Q: What does r²SCAN give for an In atom (bonded to 6 O at 2.08 to 2.36 Å) (the lower in coupling of 2 such) in a-InGaO (In:Ga = 2:1) (melt-quench model no. 4, without defects) (remark: such values missed their lab check, which had only other elements; a learned potential made the glass)?
A: The ¹¹⁵In quadrupole coupling C_Q (eQV_zz/h) is -164 MHz and the EFG asymmetry parameter η is 0.40.

Task: estimate the HSE06 result for Ta on Hf's site in HfZrO4 (Pc) (polar orthorhombic phase, Hf and Zr in alternate (001) planes, charge -2, spin 1/2, about C1 symmetry, nucleus: Ta with 6 O at 2.06 to 2.36 Å, part of the defect and with the most spin) (remark: transition-metal guests' couplings missed their lab check; this charge is never the stable one; much of the isotropic part may be the PAW potential's error; the PAW potential made test molecules' isotropic parts too large; the orbital term is left out, and may be large; the isotropic part lacks core polarization; in a test radical the isotropic part was over 25% off the all-electron value).
Answer: principal ¹⁸¹Ta HFCC (lowest in magnitude) -109 MHz, principal ¹⁸¹Ta HFCC (second largest in magnitude) -222 MHz and ¹⁸¹Ta hyperfine tensor principal value of largest magnitude -273 MHz

Task: estimate the HSE06 ΔSCF on r2SCAN+rVV10 geometries result for a C atom (in C5HF6O2; bonded to O and 2 C) of reacted hexafluoroacetylacetone (enol) (split into C5HF6O2 (on Hf and O) and H (on O)) on bare monoclinic HfO2(001) (coverage 0.95 per nm²) (remark: not checked against measurements; the surface is metastable, as it has a lower form; other products may be lower).
Answer: C 1s ΔBE (ref. C in gas-phase hfacH, bonded to O and 2 C, bonds to non-H atoms 1.31, 1.36 and 1.52 Å) -2.68 eV

Task: estimate the r2SCAN molecular dynamics result for a lattice Ga atom given an initial recoil energy in ordered In0.5Ga0.5As (CuAu-type ordered zincblende, As_4 first-neighbour shell, 144 atoms, T = 0 K, direction [-0.41 -1 -0.02] at 41° to the closest bond, passing 1.3 Å from the As atom 4.7 Å ahead, one MD run with a 24.8 eV recoil).
Answer: primary knock-on atom (PKA) kinetic energy Ek at a simulation time of 5.39 fs 23.95 eV, primary knock-on atom (PKA) kinetic energy Ek at a simulation time of 8.17 fs 22.85 eV, primary knock-on atom (PKA) kinetic energy Ek at a simulation time of 12.49 fs 20.55 eV, primary knock-on atom (PKA) kinetic energy Ek at a simulation time of 17.05 fs 18.49 eV, primary knock-on atom (PKA) kinetic energy Ek at a simulation time of 26.63 fs 17.55 eV and primary knock-on atom (PKA) kinetic energy Ek at a simulation time of 38.17 fs 15.00 eV

Task: estimate the DD-PBE0 on HSE06 geometries result for C on B's site next to a vacancy of B in BN (F-43m) (charge +1, spin 3/2, about Cs symmetry, nucleus: B with 4 N at 1.52 to 1.59 Å, 4.08 Å from the atom with the most spin, mean of 2 alike) (remark: the sign means little, as η is near 1).
Answer: ¹¹B nuclear quadrupole coupling eQV_zz/h -0.51 MHz

Task: estimate the r2SCAN+rVV10 result for ZrS2 (P-3m1, no. 164) (1T, shear along [1-100] on (0001), with the other stress components fully relaxed) (remark: the indices depend on the axes' setting, which may be turned 180° about c from the usual one).
Answer: normal strain εn across the shear plane at γ = 1.4% 0.0 %, normal strain εn across the shear plane at γ = 3.5% 0.2 %, normal strain εn across the shear plane at γ = 7% 0.7 %, normal strain εn across the shear plane at γ = 8.8% 1.1 %, normal strain εn across the shear plane at γ = 10.5% 1.4 % and normal strain εn across the shear plane at γ = 14% 2.0 %

Q: What does GGA-PBEsol give for randomly placed Ge atoms on Al sites in Al (Fm-3m) (25.0 per 100 lattice sites)?
A: The shortest Ge–Ge distance is 2.80 angstrom, the minimum Ge–Al nearest-neighbor distance is 2.74 angstrom and the shortest Al–Al distance is 2.76 angstrom.

Task: estimate the LC-ωPBE-D3(BJ)/SMD//B3LYP-D4 result for H3PO4-mediated Si–O bond scission in the SiO2 model cluster Si(OH)2F-OSi(OH)3 in water (3 additional explicit H₂O, etchant at 1 mol L⁻¹, associative reaction path) (remark: this method missed its lab check).
Answer: ΔGRC relative to isolated reactants (T = 25 °C) 4.5 kJ mol⁻¹ and Gibbs free energy of the first intermediate (adduct) relative to the separated reactants at 25 °C 18.4 kJ mol⁻¹

Q: What does CCSD(T) with a fixed core hole on r2SCAN+rVV10 geometries give for a C atom (bonded to H, N and C; one of 2 alike) of gaseous pyrrole (free molecule)?
A: The C 1s CLS relative to C coordinated to 4 H in an isolated CH4 molecule is -0.05 eV.

Task: estimate the HSE06 on r2SCAN geometries result for an O atom (bonded to 1 In and 3 Ga; 3.50 Å from the defect) at an O vacancy holding two H (charge +2; as one H on metal and a hydroxyl; the missing O was bonded to 2 Ga and 1 Zn; nearest metals Ga at 1.8 Å, Ga at 1.9 Å, Zn at 2.6 Å, Ga at 2.9 Å and Ga at 3.7 Å) in amorphous mixed oxide of indium, gallium and zinc in the atomic proportions 1:4:1 (remark: such values missed their lab check; a learned potential made the glass).
Answer: ¹⁷O QCC (C_Q) 2.59 MHz

Task: estimate the TASK on r2SCAN geometries result for 0.781 at.% Be-substituted Ge (Fd-3m, impurity density 3.4×10²⁰ cm⁻³) (neutral dopants in a periodic supercell, undoped r2SCAN lattice parameters, without SOC, CBM taken at L) (remark: the same calculation in HSE06 missed its lab check; the band edge that is followed isn't the host's outermost in this method).
Answer: theoretical band gap change of the undoped host at the same hole concentration in a jellium background 0.008 eV

Task: estimate the HSE06 (relaxed in HSE06) result for interstitial H in a non-crystalline In-Ga-Zn mixed oxide (In:Ga:Zn = 2:1:1 by moles of metal) (EF at CBM, ½H2 as reference state, 171-atom structure no. 8) (remark: a learned potential made the glass; the activation energy is too high, to judge by measurements).
Answer: E_f + Em (lowest formation energy, long-range migration barrier), q = +1 0.12 eV

Task: estimate the LAK on r2SCAN geometries result for a Ga atom (bonded to 5 O; 3.52 Å from the defect) at interstitial H (charge -1; as H on metal; nearest metals Ga at 1.6 Å, Ga at 2.5 Å, Ga at 3.0 Å, Ga at 3.2 Å and Ga at 3.3 Å) in Ga2O3 in the amorphous state (remark: such values missed their lab check; a learned potential made the glass; usually not the lowest form at this charge; includes a lasting rearrangement of the glass; the sign means little, as η is near 1).
Answer: ⁷¹Ga quadrupole coupling C_Q (eQV_zz/h) 24.1 MHz

Task: estimate the G0W0@ωB97X-D3(BJ)//ωB97X-D3(BJ) result for gaseous RhF6 (name: rhodium hexafluoride) (remark: not checked against measurements).
Answer: negative of the energy of occupied level 1 relative to vacuum, counted from the highest, degenerate levels grouped 14.8 eV, negative of the energy of occupied level 2 relative to vacuum, counted from the highest, degenerate levels grouped 15.4 eV, negative of the energy of occupied level 3 relative to vacuum, counted from the highest, degenerate levels grouped 15.8 eV, negative of the energy of occupied level 4 relative to vacuum, counted from the highest, degenerate levels grouped 16.2 eV, negative of the energy of occupied level 5 relative to vacuum, counted from the highest, degenerate levels grouped 16.8 eV and negative of the energy of occupied level 6 relative to vacuum, counted from the highest, degenerate levels grouped 17.2 eV

Q: What does rev-vdW-DF2 give for SiH3SiH2 adsorbed on Si-terminated NbSi2(10-12) precovered with 7.8 CH3O per nm² (1.53 nm² cell) (remark: this method missed its lab check on clean surfaces; the surface itself rearranges; an adsorbed state may be short-lived; the clean surface was searched harder than the layer)?
A: The adsorption energy difference from the bare surface (positive if weaker) is 2.10 eV.

Q: What does BEEF-vdW on rev-vdW-DF2 geometries give for an ordered monolayer of the phosphonic acid C8H19O3P (R-PO(OH)2 → RPO3H* + H*, R = octyl, H* on a surface anion) on bare hexagonal La2O3(0001) (surface density 4.99 molecules per nm², 2 in each cell) (remark: this kind of calculation missed its lab check; such changes were mostly too negative; protons moved, so the layer isn't quite the equation's product; includes a rearrangement of the surface)?
A: The ΔΦ (vacuum level shift, no band bending) is -0.01 eV.

Q: What does HSE06 give for the point defect C_Al in AlN (spin-polarized, total moment 1 μB at charge state -2 and 0 μB at charge state -3, not the lowest-energy structure but a metastable one at charge state -3) (remark: it has rearranged away from the named sites; one charge is never the lowest (negative U))?
A: The (2−/3−) CTL above the VBM is 5.20 eV and the (2−/3−) CTL below the CBM is 0.40 eV.

Task: estimate the ωB97M-V/C-PCM//B3LYP-D4 result for Ge(SiH3)2(OH)–SiH3 + H2O (aqueous Ge–Si cleavage assisted by H3PO4, SiGe cluster model) (adduct-free direct pathway, 1 M etchant, 3 added explicit waters) (remark: this method missed its lab check; the change with temperature is unreliable; ωB97M-V's barriers for Ge and SiGe are far above those from measured etch rates).
Answer: log10 of the reaction rate per bond in 1/s from the Eyring equation at 80 °C with 1 M etchant -15.6 and log10 of the reaction rate per bond in 1/s from the Eyring equation at 160 °C with 1 M etchant -12.2

Task: estimate the r2SCAN+rVV10 result for single F atom on free-standing h-BN (monolayer), four-atom vacancy of one N and its three neighbours, 6 rim–H terminations (remark: barely checked against measurements).
Answer: energy required to remove the atom from its most stable site to the free-atom state 2.05 eV, adsorption energy referenced to ½ F2, at the deepest site -1.21 eV and change in adsorption energy from the pristine sheet to the deepest site, negative if more strongly bound -0.42 eV

Task: estimate the harmonic transition-state theory on RPBE//rev-vdW-DF2 result for the reaction MoO2I2* → MoOI2* + O* on Mo(110) precovered with 10.7 H per nm² (1.12 nm² cell) (remark: it may split as it lands; may be too fast, as any rise to the separated fragments isn't counted).
Answer: log10(kf/s⁻¹) at 200 °C 9.4, log10(kf/s⁻¹) at 300 °C 10.0 and log10(kf/s⁻¹) at 400 °C 10.4

Q: What does HSE06 on r2SCAN+rVV10 geometries give for polar orthorhombic (Pca21) Hf0.5Zr0.5O2 with Ba on 6.25% of the cation sites and compensating vacancies on 3.12% of the O sites ((001) film at -2% biaxial strain, one quasi-random Hf15Zr15Ba2O62 cell, uniform polarization reversal through the tetragonal structure) (remark: not checked against measurements; the tetragonal structure is distorted; the reversed state isn't stable)?
A: The activation energy to reach the tetragonal phase is 40.9 meV per formula unit.

Q: What does HSE06 on r2SCAN+rVV10 geometries give for Sr/Mo co-substituted ZrO2 (monoclinic, P21/c) with cation fractions of 6.25% and 6.25%, respectively (fully relaxed Zr28Sr2Mo2O64 supercell, one special quasi-random structure) (remark: not checked against measurements)?
A: The highest occupied state relative to that of the ferroelectric Pca2_1 phase (anion alignment) is -0.01 eV and the E_CBM − E_CBM(polar Pca21 phase), aligned at the anions is -0.16 eV.

Q: What does r²SCAN give for an O atom (bonded to 1 In, 2 Ga and 1 Zn; 2.84 Å from the defect) at an O vacancy (charge 0; the missing O was bonded to 1 In and 2 Ga; nearest metals Ga at 1.6 Å, In at 1.7 Å, Ga at 2.8 Å, Ga at 3.2 Å and Ga at 3.6 Å) in amorphous mixed oxide of indium, gallium and zinc in the atomic proportions 2:3:1 (remark: not checked against measurements; a learned potential made the glass; includes a lasting rearrangement of the glass; with the core hole its sign may differ)?
A: The O 1s XPS binding energy shift (initial-state approximation) referenced to the mean of all O sites in the defect-free film is 0.55 eV and the O 1s binding energy shift in the initial-state approximation, relative to the same atom without the defect is 0.06 eV.

Task: estimate the ωB97X-D3(BJ) result for the metathesis reaction GaHF2 + AlH3 → GaH2F + AlH2F in the gas phase.
Answer: change in entropy from reactants to products at 298 K and 1 bar 9.2 J/(mol K) and change in zero-point energy on reaction 2.8 kJ mol⁻¹

Q: What does optB88-vdW//rev-vdW-DF2 give for Sc(acac)3 adsorbed on Al/Sc-terminated Al3Sc(111) precovered with 10.3 Sc per nm² (2.03 nm² cell, acac: acetylacetonate) (remark: the same calculation in rev-vdW-DF2 missed its lab check on clean surfaces; the surface itself rearranges; it may split as it lands; it binds differently on the clean surface)?
A: The adsorption energy difference from the bare surface (positive if weaker) is -8.84 eV.

Q: What does r²SCAN give for an O atom (bonded to 3 In and 1 Zn; 2.83 Å from the defect) at interstitial H (charge -1; as a hydroxyl; nearest metals Zn at 2.5 Å, In at 2.5 Å, In at 2.7 Å, In at 2.8 Å and In at 3.0 Å) in amorphous mixed oxide of indium, gallium and zinc in the atomic proportions 4:1:1 (remark: not checked against measurements; a learned potential made the glass; metals trap two of the electrons, and in HSE06 such forms are almost never as stable as charge +1; includes a lasting rearrangement of the glass; without the cell's charged background, about 0.2 eV higher per unit of positive charge; with the core hole its sign may differ)?
A: The O 1s XPS binding energy shift (initial-state approximation) referenced to the mean of all O sites in the defect-free film is -0.18 eV and the O 1s binding energy shift in the initial-state approximation, relative to the same atom without the defect is 0.03 eV.

Q: What does LDA on r2SCAN+rVV10 geometries give for a freestanding (110)-oriented rutile GeO2 (P42/mnm) film 6 cation layers thick (2×1 cell, bare, doped with 2 N for O and 1 O vacancy per 36 Å² cell, dopants in the middle layers) (remark: not checked against measurements)?
A: The energy to dissolve nitrogen, consuming NH3 and producing H2O is 2.524 eV per N and the absolute change in vacuum-level offset upon doping is 0.02 eV.

Task: estimate the PBEsol on rescaled r2SCAN geometries result for a freestanding 1.03-nm-diameter nanowire oriented along the [100] direction of ZrN (Fm-3m, no. 225) (32-atom Zr16N16 repeat unit, axial transport at 300 K) (remark: not checked against measurements).
Answer: conductance in the ballistic limit 10.5 G₀, ballistic electrical conductance divided by cross-section area 0.979 ×10¹⁵ S/m², ratio of ballistic conductance per cross-sectional area to that of the bulk 0.925 and conductivity relative to bulk at the same constant relaxation time 0.553

Task: estimate the HSE06 result for the Mg_Ga–Zn_Ga center in GaN (minimum-energy configuration at every charge state) (remark: the pair may not be bound; not checked against measurements).
Answer: relaxation volume for q = -2, EF at the VBM 5.7 Å³, relaxation volume in charge state -2 with the Fermi level at the conduction band minimum -6.5 Å³, dE_f/dε_∥ ((001) biaxial strain, tension positive, charge state -2, EF = E_VBM) -75 meV/%, lowest slope of formation energy vs. tensile strain among defect orientations, uniaxial stress along [100], charge -2, Fermi level at the valence band maximum -26 meV/% and maximum strain derivative of the defect formation energy over orientations, uniaxial tension along [100], charge state -2, Fermi level at the VBM -24 meV/%

Q: What does HSE06 on r2SCAN geometries give for a Ga atom (bonded to 4 O at 1.85 to 1.90 Å) in a-InGaO (In:Ga = 1:1) (melt-quench model no. 6, without defects) (remark: such values missed their lab check; a learned potential made the glass)?
A: The ⁷¹Ga quadrupole coupling C_Q (eQV_zz/h) is -15.0 MHz.

Task: estimate the LAK on r2SCAN geometries result for an O atom (bonded to 2 In, 1 Ga and 1 Zn; 3.47 Å from the defect) at an O vacancy with one H 2.7 Å away (charge -1; as H on metal; the missing O was bonded to 2 In and 1 Zn; the metals nearest to the vacant site are Zn at 1.7 Å, In at 1.7 Å, In at 2.3 Å, Zn at 3.2 Å and In at 3.3 Å) in a-InGaZnO4 at a low density of 5.53 g/cm³ (remark: such values missed their lab check; a learned potential made the glass; metals trap two of the electrons, and in HSE06 such forms are almost never as stable as charge +1).
Answer: ¹⁷O QCC (C_Q) -2.98 MHz

Task: estimate the r2SCAN+rVV10//rev-vdW-DF2 result for the reaction Ni(dmap)* + H* → Ni* + Hdmap* on Ni/Si-terminated NiSi(010) (axes b < a < c) (Hdmap: 1-dimethylamino-2-propanol, dmap: 1-dimethylamino-2-propoxide) (remark: the same calculation in rev-vdW-DF2 missed its lab check; only an estimate, as no saddle converged).
Answer: activation barrier from reactants adsorbed at infinite separation 2.01 eV